LaEu₂TaO₆ (space group C2/m, no. 12) | r²SCAN | calculated minimum direct band gap 0.34 eV | calculated fundamental gap including spin–orbit effects 0.13 eV
Sr₃AuSi₂ (space group Pnma, no. 62) | r²SCAN | 5d orbital population per Au atom (occupied states) 9.7 | occupied Au 5d band center relative to the Fermi level -4.85 eV | 3p orbital population per Si atom (occupied states) 3.9 | occupied Si 3p band center relative to the Fermi level -1.25 eV
ScMgPdGa (space group F4̄3m, no. 216) | r²SCAN | atomic volume 17.4 Å^3/atom
KC₄O₂F₂ (space group P2/c, no. 13) | r²SCAN shifted to the HSE06 gap | absorption threshold for vertical transitions at α = 1 μm⁻¹ 5.38 eV | calculated onset–gap separation (E_onset − E_gap) 0.10 eV | absorption threshold for vertical transitions at α = 10 μm⁻¹ 5.43 eV | absorption coefficient at 589 nm from direct transitions 0.00 per μm | limiting efficiency of a 0.5-micrometre-thick solar cell based on the direct absorption spectrum 0.0 %